First-principles data

[LDA on r2SCAN+rVV10 geometries] Al in place of Hf paired with a vacancy of O at the 180° domain wall on (010) in polar orthorhombic (Pca21) HfO2, with the tetragonal pattern kept and the polar layers in register, charge +1, defect at (0, 0, 0) and (-0.25, -0.25, -0.25) of the non-polar parent's cell, 3-fold O site, one defect per 53 Å² of wall (remark: not checked against measurements; the defect partly reverses its neighbours; uncorrected for its images' field, which can attract the wall): energy difference between the two domains (absolute value) = 0.743 eV
[PBEsol on r2SCAN+rVV10 geometries] V_O at the 180° (100) DW in polar o-phase Hf0.5Zr0.5O2 (Pca2_1), wall retaining the tetragonal pattern and polar-layer alignment, layer-by-layer cation order along [001], q = +2, defect at reduced coordinates (0.25, 0.25, 0.25) of the nonpolar parent structure, 4-fold oxygen site, 51 Å² of wall per defect (remark: not checked against measurements; the periodic cell distorts the wall's potential step; uncorrected for its images' field, which can attract the wall): energy difference between the two domains (absolute value) = 0.051 eV
[PBEsol on r2SCAN+rVV10 geometries] Y_Hf + V_O complex at the (010)-plane 180° domain wall in Pca2₁ orthorhombic HfO2, tetragonal distortion in antiphase across a Pbca-like boundary, polar layers not offset, net charge +1, pair at nonpolar parent coordinates (0, 0, 0) and (0.25, -0.25, -0.25), O site of coordination number 3, 53 Å² of boundary per pair (remark: not checked against measurements; the defect partly reverses its neighbours; the defect changes its form as the wall passes; uncorrected for its images' field, which can attract the wall): energy difference between the two domains (absolute value) = 0.072 eV
[HSE06 on r2SCAN+rVV10 geometries] Sr_Hf + V_O complex at the (010)-plane 180° domain wall in Pca2₁ orthorhombic HfO2, tetragonal mode unflipped at the wall, zero polar-layer shift, total defect charge 0, sites (0, 0, 0) and (0.25, -0.25, 0.25) of the nonpolar prototype cell, 3-fold O site, areal pair density 1/(53 Å²) (remark: not checked against measurements; the defect partly reverses its neighbours; the defect changes its form as the wall passes): energy difference between the two domains (absolute value) = 0.945 eV
[PBEsol on r2SCAN+rVV10 geometries] La_Hf + V_O complex at the (110)-plane 180° domain wall in Pca2₁ orthorhombic HfO2, with the tetragonal pattern reversed and the polar layers in register, charge +1, defect at (0, 0, 0) and (0.25, -0.25, 0.25) of the non-polar parent's cell, 3-fold O site, one defect per 73 Å² of wall (remark: not checked against measurements; uncorrected for its images' field, which can attract the wall): energy difference between the two domains (absolute value) = 0.000 eV
[r2SCAN on r2SCAN+rVV10 geometries] magnesium–hafnium pair on the gallium sublattice at the 180-degree (10-10) domain wall in wurtzite-type GaN, IDB* inversion domain boundary, zigzag, net defect charge 0e, x, y, z = (0.333, 0.667, 0) and (-0.333, 0.333, -0.5) in the nonpolar parent phase, one defect in every 99 Å² of boundary (remark: not checked against measurements): energy difference between the two domains (absolute value) = 0.022 eV
[r2SCAN on r2SCAN+rVV10 geometries] Y_Hf + V_O complex at the (110)-plane 180° domain wall in Pca2₁ orthorhombic Hf0.5Zr0.5O2, opposite tetragonal pattern in the two domains, no polar-layer offset, cation species alternating plane by plane along [001], defect complex of charge +1 at fractional coordinates (0, 0, 0) and (0.25, -0.25, -0.25) of the nonpolar parent phase, 3-fold oxygen site, one complex per 74 Å² of wall (remark: not checked against measurements; the defect changes its form as the wall passes; uncorrected for its images' field, which can attract the wall): energy difference between the two domains (absolute value) = 0.102 eV
[r2SCAN+rVV10] La dopant on the Hf site at the 180° (110) domain wall in orthorhombic Pca2_1 Hf0.5Zr0.5O2, with the tetragonal pattern reversed and the polar layers in register, cations ordered in planes that alternate along c, charge -1, defect at (0, 0, 0) of the non-polar parent's cell, one defect per 74 Å² of wall (remark: not checked against measurements; uncorrected for its images' field, which can attract the wall): energy difference between the two domains (absolute value) = 0.001 eV
[LDA on r2SCAN+rVV10 geometries] Y_Zr + V_O complex at the (010)-plane 180° domain wall in Pca2₁ orthorhombic ZrO2, tetragonal distortion in antiphase across a Pbca-like boundary, polar layers not offset, net charge +1, pair at nonpolar parent coordinates (0, 0, 0) and (0.25, -0.25, -0.25), O site of coordination number 3, 54 Å² of boundary per pair (remark: not checked against measurements; the defect partly reverses its neighbours; the defect changes its form as the wall passes; uncorrected for its images' field, which can attract the wall): energy difference between the two domains (absolute value) = 0.190 eV
[LDA on r2SCAN+rVV10 geometries] Al dopant on the Hf site at the 180° (010) domain wall in orthorhombic Pca2_1 Hf0.5Zr0.5O2, tetragonal motif maintained, polar layers lined up, layer-by-layer cation alternation along the c axis, -1 charge state, defect at x = 0, y = 0, z = 0 of the nonpolar parent cell, 1 defect per 53 Å² of domain wall (remark: not checked against measurements; uncorrected for its images' field, which can attract the wall): energy difference between the two domains (absolute value) = 0.000 eV